DFT results

Formula	Case	Method	Remark	Result
freestanding ZrO2 membrane with (101) faces and 5 cation layers, derived from the tetragonal P42/nmc polymorph	3 adsorbed NH3 per face per 45 Å² surface unit cell, indices based on a 3.6 × 3.6 × 5.2 Å unit cell	one-shot HSE06 on r²SCAN+rVV10 orbitals and geometries	not checked against measurements; it may have no barrier to the lower form; only metastable	surface energy (mean of both faces, relative to the crystal and free NH3 at 0 K) 0.4 J/m²; energy relative to the bulk monoclinic (P21/c) phase and free NH3 at 0 K 214.3 meV per cation; energy change from the bare film (per NH3 taken up, negative if favorable) -0.705 eV
a free-standing (110) film of 6 cation layers cut from tetragonal (P42/nmc) Hf0.5Zr0.5O2	indexed on a 3.6 × 3.6 × 5.2 Å cell, Hf and Zr in alternate planes, with 2 HCl taken up on each face per 26 Å² cell	HSE06 on r²SCAN+rVV10 geometries	not checked against measurements; it may have no barrier to the lower form; only metastable	surface energy (mean of both faces, relative to the crystal and free HCl at 0 K) 0.1 J/m²; energy relative to the bulk monoclinic (P21/c) phase and free HCl at 0 K 148.0 meV per cation; energy change from the bare film (per HCl taken up, negative if favorable) -1.413 eV
(111) slab in vacuum with 5 cation layers cleaved from bulk cubic HfO2 (space group P-43m)	at +1.5% biaxial strain, bare, held to its symmetry	LDA on r²SCAN+rVV10 geometries	not checked against measurements; keeps its phase only while its symmetry is held	surface energy (mean of both faces, relative to the equally strained crystal) 1.5 J/m²; energy relative to the bulk monoclinic (P21/c) phase without strain 595.0 meV per cation; vacuum level at the polarization's positive face minus that at its negative face 0.05 eV